1. AlN(10-10), with one NH2 on each top Al and one H on each top N, N atom (in C6H18HfN3; bonded to 2 C and Hf; one of 3 alike) of the adsorbed product of the step N-H* + Hf(NMe2)4 → N-Hf(NMe2)3* + HNMe2, coverage 1.08 per nm²: HSE06 ΔSCF on r²SCAN+rVV10 geometries (remark: not checked against measurements; the product may have lower forms) N 1s binding energy shift relative to N bonded to 2 C and one Hf in gas-phase TDMAH -1.59 eV